Simulation summary

monoclinic AmI2·2H2O in C2/c
functional: r2SCAN shifted to the HSE06 gap
theoretical onset above band gap: 0.69 eV
onset of direct absorption at 10 per μm: 3.35 eV
direct absorption at 589 nm: 0.00 per μm
efficiency of an ideal solar cell 0.5 μm thick by direct absorption: 3.3 %

trigonal indium(III) selenide (In2Se3) in P-3m1
functional: r2SCAN+rVV10 shifted to the HSE06 gap
theoretical onset above band gap: 0.57 eV
onset of direct absorption at 10 per μm: 2.56 eV
direct absorption at 589 nm: 4.2 per μm
efficiency of an ideal solar cell 0.5 μm thick by direct absorption: 12.1 %

defect chalcopyrite HgIn2Te4 in I-4
functional: r2SCAN shifted to the HSE06 gap+SOC
theoretical onset above band gap: 0.17 eV
onset of direct absorption at 10 per μm: 2.12 eV
direct absorption at 589 nm: 8.8 per μm
efficiency of an ideal solar cell 0.5 μm thick by direct absorption: 27.7 %

FeSc2TiO6 in P1
functional: r2SCAN+U shifted to the HSE06 gap
theoretical onset above band gap: 0.01 eV
onset of direct absorption at 10 per μm: 3.92 eV
direct absorption at 589 nm: 0.00 per μm
efficiency of an ideal solar cell 0.5 μm thick by direct absorption: 8.0 %

AcCoRhO6 in P312
functional: r2SCAN+U shifted to the HSE06 gap
theoretical onset above band gap: 0.35 eV
onset of direct absorption at 10 per μm: 1.27 eV
direct absorption at 589 nm: 26 per μm
efficiency of an ideal solar cell 0.5 μm thick by direct absorption: 19.1 %

Rb2U3RuO12 in R-3m
functional: r2SCAN shifted to the HSE06 gap
theoretical onset above band gap: 0.20 eV
onset of direct absorption at 10 per μm: 2.98 eV
direct absorption at 589 nm: 0.97 per μm
efficiency of an ideal solar cell 0.5 μm thick by direct absorption: 16.9 %

orthorhombic CoPd3O6 in Cmmm
functional: r2SCAN+U shifted to the HSE06 gap
theoretical onset above band gap: 0.13 eV
onset of direct absorption at 10 per μm: 1.88 eV
direct absorption at 589 nm: 12 per μm
efficiency of an ideal solar cell 0.5 μm thick by direct absorption: 28.9 %

triclinic CuZn3InS5 in P1
functional: r2SCAN shifted to the HSE06 gap
theoretical onset above band gap: 0.07 eV
onset of direct absorption at 10 per μm: 3.40 eV
direct absorption at 589 nm: 0.00 per μm
efficiency of an ideal solar cell 0.5 μm thick by direct absorption: 16.9 %

monoclinic Li2SmSbSe4 in P2/m
functional: r2SCAN shifted to the HSE06 gap
remark: 4f levels left out
theoretical onset above band gap: 0.66 eV
onset of direct absorption at 10 per μm: 2.68 eV
direct absorption at 589 nm: 0.42 per μm
efficiency of an ideal solar cell 0.5 μm thick by direct absorption: 12.2 %

orthorhombic Na3SrEu2Bi3 in Amm2
functional: r2SCAN+rVV10 shifted to the HSE06 gap
theoretical onset above band gap: 0.04 eV
onset of direct absorption at 10 per μm: 1.89 eV
direct absorption at 589 nm: 8.4 per μm
efficiency of an ideal solar cell 0.5 μm thick by direct absorption: 24.8 %

Tl2Cu2USe4 in C2/m
functional: r2SCAN+rVV10 shifted to the HSE06 gap
theoretical onset above band gap: 0.49 eV
onset of direct absorption at 10 per μm: 2.45 eV
direct absorption at 589 nm: 0.59 per μm
efficiency of an ideal solar cell 0.5 μm thick by direct absorption: 17.4 %

Ra3OsO7 in P4/mbm
functional: r2SCAN shifted to the HSE06 gap
theoretical onset above band gap: 0.14 eV
onset of direct absorption at 10 per μm: 1.36 eV
direct absorption at 589 nm: 10 per μm
efficiency of an ideal solar cell 0.5 μm thick by direct absorption: 25.8 %